Simulation summary

| Formula | Space group | Theory | Mean atomic volume [Å3/atom] |
|---|---|---|---|
| tetragonal MgCdHg2S4 | I-42m | r²SCAN | 25.1 |
| tetragonal Zr2Ta3NbN2 | P4mm | r²SCAN | 15.4 |
| trigonal Ni3Au2CuSn6 | P-3m1 | PET-OMat-S (machine-learned potential) | 19.5 |
| tetragonal KNaTlPO4 | I-4 | r²SCAN | 15.9 |